First-principles data

HgBeSe₂(103) in I4̄2d by r²SCAN+rVV10 -> surface energy 0.6 J m⁻²
Ca3SeF4 in R-3m, (10-14) surface by DFT-r2SCAN -> surface energy 0.4 J m⁻²
Ta₂WNi₉(001) in I4/mmm, no spin by DFT-r2SCAN -> surface energy 2.8 J m⁻²
Y2NiBC2 in P4/nmm, (001) surface, no spin by DFT-r2SCAN -> surface energy 1.1 J m⁻²
Ni₂FeSbO₆(101̄7) in R3 by DFT-r2SCAN -> surface energy 1.3 J m⁻²
orthorhombic InVO₄(011) by DFT-r2SCAN -> surface energy 0.7 J m⁻²
HfNbMn₃Zn(0001) in P6₃mc by DFT-r2SCAN -> surface energy 2.4 J m⁻²
NaTi2Se3 in P63/mmc, (10-10) surface by DFT-r2SCAN -> surface energy 0.6 J m⁻²